Simulation summary

RPBE + harmonic transition-state theory on rescaled rev-vdW-DF2 geometries and vibrations gives outward diffusion of F at the Al/Rh-terminated RhAl(110) surface (1.3 F atoms/nm², from its most stable site 2.15 to 4.3 Å deep to that on the surface) (remark: not checked against measurements) a log10 of the rate coefficient in 1/s at 200 °C of 9.4, a log10 of the rate coefficient in 1/s at 300 °C of 10.0 and a log10 of the rate coefficient in 1/s at 400 °C of 10.4.
HSE06 on r2SCAN geometries predicts that an O atom (bonded to 3 In; 3.33 Å from the defect) at an O vacancy holding one H (charge +1; as H on metal; the missing O was bonded to 3 In; nearest metals In at 1.8 Å, In at 2.2 Å, In at 2.3 Å, In at 3.2 Å and In at 3.6 Å) in amorphous In-Ga-Zn-O (In:Ga:Zn = 10:1:1) (remark: such values missed their lab check; a learned potential made the glass) has a ¹⁷O QCC (C_Q) of 4.98 MHz.
r2SCAN-D4//PBE0-D3(BJ) predicts that the gas-phase reaction TaCl4(NHiPr) → TaCl4 + NHiPr (remark: not checked against measurements) has a bond dissociation enthalpy, ΔH_298 of 326.8 kJ mol⁻¹.
DFT (LDA) gives monoclinic Hf<sub>0.5</sub>Zr<sub>0.5</sub>O<sub>2</sub> (P21/c) with uncompensated O vacancies on 3.12% of O sites (lattice-matched to the polar phase's (111) plane under +2% biaxial strain, own minimum-energy orientation, cation disorder from a single Hf<sub>16</sub>Zr<sub>16</sub>O<sub>62</sub> SQS) (remark: not checked against measurements) a smallest pseudocubic lattice constant of 4.897 Å, an intermediate pseudocubic lattice parameter of 5.045 Å and a longest pseudocubic lattice constant of 5.279 Å.
DFT (r2SCAN) predicts that substitutional P on the N site neighboring substitutional O on the N site in GaN (charge +1, atom: O with 4 Ga at 2.01 to 2.03 Å, part of the defect) has an O Bader charge q (ground state) of -1.32 e.
r2SCAN ΔSCF on r2SCAN+rVV10 geometries gives a Hf atom (in C9H24HfN3; bonded to 3 N, H and 2 C, and to N of the surface) of the adsorbed product of the step Hf(NEtMe)4 → Hf(NEtMe)3* + NEtMe* on β-Si<sub>3</sub>N<sub>4</sub> (0001) surface without adsorbates (surface concentration Γ = 0.67 nm⁻²) (remark: not checked against measurements; the surface is metastable, as it has a lower form; the product may have lower forms; less sure, as electrons probably drifted into a level that the hole pulls down; less sure for a transition metal in a compound) a Hf 4f7/2 XPS chemical shift vs. Hf bonded to 4 N in TEMAHf vapor of 2.60 eV and a final-state (screening) part of the Hf 4f7/2 shift (relative to Hf bonded to 4 N in gaseous Hf(NEtMe)4) of -1.12 eV.
r2SCAN ΔSCF on r2SCAN+rVV10 geometries gives a Cl atom (in C2H6ClSi; bonded to Si, and to Ru of the surface) of reacted SiMe2Cl2 (split into C2H6ClSi (on O and Ru) and Cl (on Ru)) on Ru(0001) slab with an ordered (2×2) overlayer of O adatoms in threefold hcp positions (¼ monolayer) (surface concentration Γ = 0.99 nm⁻²) (remark: not checked against measurements; other products may be lower) a core-level Cl 2p3/2 binding-energy shift (relative to Cl bonded to Si in gaseous SiMe2Cl2, after adding the adsorbate-free surface's work function) of -1.06 eV, an initial-state part of the Cl 2p3/2 shift (relative to Cl bonded to Si in gaseous SiMe2Cl2, after adding the adsorbate-free surface's work function) of 1.40 eV and a final-state (screening) part of the Cl 2p3/2 shift (relative to Cl bonded to Si in gaseous SiMe2Cl2, after adding the adsorbate-free surface's work function) of -2.46 eV.
hybrid DFT (HSE06) predicts that H in an interstitial position neighboring a Zn-site vacancy in InGaZnO<sub>4</sub> (space group P2/m, monoclinic) (Ga and Zn ordered in rows, charge 0, spin 1/2, about C1 symmetry, nucleus: Ga with 4 O at 1.82 to 1.88 Å, 2.69 Å from the atom with the most spin) (remark: this charge is never the stable one; the isotropic part lacks core polarization) has a smallest-magnitude principal value of the ⁶⁹Ga hyperfine tensor of -30.9 MHz, a middle principal value of A(⁶⁹Ga) by magnitude of -31.5 MHz and a gallium-69 hyperfine parameter along the principal axis of strongest coupling of -31.7 MHz.
r2SCAN on HSE06 geometries predicts that N on O's site next to a vacancy of O in Si2N2O (space group Cmc21) (charge +2, spin 1/2, about Cs symmetry, nucleus: O with 2 Si at 1.61 to 1.63 Å, 5.18 Å from the atom with the most spin, mean of 2 alike) (remark: in a test radical the isotropic part was over 25% off the all-electron value) has an isotropic ¹⁷O hyperfine constant A<sub>iso</sub> of -3.06 MHz and a ¹⁷O dipolar hyperfine coupling T (A∥ = a<sub>iso</sub> + 2T) of -0.56 MHz.
r2SCAN + 3- and 4-phonon and isotope scattering gives zinc-blende GaAs (space group F-43m) (remark: not checked against measurements) a mean inverse phonon lifetime at 0.5 THz and 300 K of 2.0 ns⁻¹, a mean inverse phonon lifetime at 1 THz and 300 K of 4.7 ns⁻¹, a mean inverse phonon lifetime at 1.5 THz and 300 K of 8.9 ns⁻¹, a mean inverse phonon lifetime at 2 THz and 300 K of 30 ns⁻¹, a mean inverse phonon lifetime at 3 THz and 300 K of 49 ns⁻¹ and a mean inverse phonon lifetime at 4 THz and 300 K of 85 ns⁻¹.
hybrid DFT (HSE06) gives substitutional Li on the Mg site in MgO (lowest-energy configuration for each charge state) (remark: the supercell may bias an open shell's anisotropy; a charge isn't stable at this strain; not checked against measurements) a change in defect formation energy at -2% biaxial strain in the (001) plane, most favorable orientation, charge state +1, Fermi level at the VBM of 71 meV.
rev-vdW-DF2//r2SCAN+rVV10 gives the reaction Hf* + 4 Cl* + 2 N2H4(g) → Hf vacancy + HfCl4(N2H4)2(g) at a top Hf atom (originally bonded to 4 O and 3 Cl) on chlorinated m-HfO<sub>2</sub>(-111) with 9.2 Cl/nm² (surface unit cell of 1.31 nm²) (remark: not checked against measurements; includes the strain of a crowded layer; may include a rearrangement of the surface) a net reaction energy per atom removed of -1.26 eV.
B2GP-PLYP-D3(BJ)//ωB97X-D3(BJ) predicts that gas-phase dissociative attachment (e + Mo(CO)(PF<sub>3</sub>) → PF<sub>3</sub> + Mo(CO)⁻) (remark: not checked against measurements; a ground state's spin is unsure) has a thermodynamic threshold (T = 0 K) of 1.17 eV.
rev-vdW-DF2 gives Si in place of one Ti atom 1.1 Å below the Si/Ti-terminated Ti5Si3(0001) surface (remark: this method missed its lab check on pure metals) a formation energy of substitutional Si on the Ti site (referenced to the elemental solids) of 1.68 eV and a segregation energy ΔE<sub>seg</sub> referenced to a like site 3.8 Å beneath the surface (negative values favour this site) of 0.08 eV.
DFT (r2SCAN) gives substitutional Pt on the Si site in 4H-SiC (Si_h site, net magnetic moment 0 μB when the charge is +2 and 1 μB when it is +1) (remark: this method missed its lab check) an ε(+2/+1) − E<sub>v</sub> of 0.33 eV and an E<sub>c</sub> − ε(+2/+1) of 2.28 eV.
r2SCAN ΔSCF gives the metal atom (of those within 4 Å) whose 1s level changes most at interstitial H (charge +1) in amorphous In-Ga-Zn-O (In:Ga:Zn = 4:2:3) (remark: not checked against measurements; a learned potential made the glass; some sites aren't minima in HSE06; some sites include a lasting rearrangement of the glass) a 1-sigma scatter of the In 3d core-electron binding energy shift (ΔCEBE) across 9 sites where the atom concerned is indium of 0.31 eV.
DFT (PBEsol) gives the aluminum vacancy on the Al/Hf-terminated (001) face of HfAl in the CrB structure (ideal bulk-truncated surface) (remark: not checked against measurements; this ideal face wouldn't be stable in equilibrium) an effective formation energy with chemical potentials set by the stoichiometric bulk crystal at 300 °C of 0.83 eV.
r2SCAN+rVV10 predicts that AlHMe2 adsorbed on bare Si(100), with buckled dimers (p(2×2)) (coverage 0.85 per nm², intact) (remark: at best metastable, as a reacted form is lower in r2SCAN+rVV10) has a shortest Al-Si bond length between adsorbate and surface of 2.42 Å, a shortest C-Si bond length between adsorbate and surface of 2.03 Å, a shortest H-Si bond length between adsorbate and surface of 1.61 Å, a largest Δd(Al-C) on adsorption of 0.236 Å, a largest Δd(Al-H) on adsorption of 0.225 Å and a largest Δd(C-H) on adsorption of 0.011 Å.
transition-state theory on rev-vdW-DF2//r2SCAN+rVV10 (no better than guessing on published processes) gives the initial uptake of tricarbonyl(trimethylenemethane)ruthenium after the inhibitor butanal (100 Pa; a layer with a one-molecule gap in each cell wherever it stays) on bare Ru(0001) versus methylated amorphous SiO<sub>2</sub> (SiOCH model) with 2.8 Si-CH<sub>3</sub> per nm² and 1.4 OH per nm² (precursor partial pressure 10 Pa) (remark: this method missed its lab check on sticking probabilities; first steps on ideal surfaces, not a film's selectivity; one patch of a glass that a learned potential made; the limits are for a further step that takes 1 s or no time; the slab may have a lower form; this approach missed its lab check on selectivity; uptake on Ru(0001) is rough; uptake on SiOCH may be too low) a log10 uptake-rate ratio, Ru(0001) over SiOCH, at 250 °C (lower bound) of 5.7, a log10 uptake-rate ratio, Ru(0001) over SiOCH, at 350 °C (lower bound) of 4.9, an upper limit of the common logarithm of the uptake rate on Ru(0001) divided by that on SiOCH, 250 °C of 8.1 and an upper limit of the common logarithm of the uptake rate on Ru(0001) divided by that on SiOCH, 350 °C of 9.1.
r2SCAN+rVV10 predicts that a Si DB backed by three O atoms near the Si(110)/SiO<sub>2</sub> interface (4.3 Å into the amorphous SiO2 from interface 2, total charge 0, reaction: Si• + H2 → Si-H + H) (remark: one path at one site in one model; the reactants have a lower arrangement; the same calculation in HSE06 missed its lab check) has an energy change from the isolated neutral dangling bond and gaseous H<sub>2</sub> to the initial state of 0.22 eV.
ωB97M-V/SMD//B3LYP-D4 predicts that the second transition state in the aqueous cleavage of the Si-O bond of Si(CH2NH2)(OH)2-OSiH3 (a cluster model of a low-k film or a silane's monolayer) by water (3 further explicit waters, in pure water, associative path; at this point: Si-O breaks) has a Si–O(leaving group) Wiberg bond index of 0.24, a central Si atomic charge (IAO) of 1.79 e and an IAO charge q(O) of the leaving atom of -1.05 e.
PBEsol ΔSCF on r2SCAN+rVV10 geometries gives a C atom (in C2H6N; bonded to 3 H and N, and to Ru of the surface) of reacted Sn(NMe2)4 (split into C6H18N3Sn (on Al and Ru) and C2H6N (on Al and Ru)) on bare RuAl(110) (coverage 1.00 per nm²) (remark: not checked against measurements; other products may be lower) a work-function-corrected C 1s binding energy shift (adsorbate-free surface Φ added) from C bonded to 3 H and N in tetrakis(dimethylamido)tin(IV) vapour of -0.83 eV.
r2SCAN+rVV10 gives the etch step F2(g) → 2 F (each on 1 Ge) (F2 breaking its F-F bond) on bare p(2×2)-reconstructed Ge(100) surface (buckled dimers) (1.28 nm² supercell) an out-of-plane dipole change per cell with the reaction products still adsorbed (relative to the surface before reaction, positive outwards) of -0.41 e Å.
HSE06-D3//r2SCAN+rVV10 predicts that ClF<sub>3</sub> on hydroxyl-covered wurtzite ZnO (10-10) with μ1-OH, bridging OH and H<sub>2</sub>O densities of 3.0, 3.0 and 3.0 nm⁻², respectively (coverage 0.75 per nm², reacted: split into OFCl (with O from the surface, unbound) and 2 × F (on Zn), 2 Cl-F bonds opened) (remark: not checked against measurements; other products may be lower) has a ΔE<sub>ads</sub>, reactive, from the gas phase (exothermic < 0) of -2.51 eV.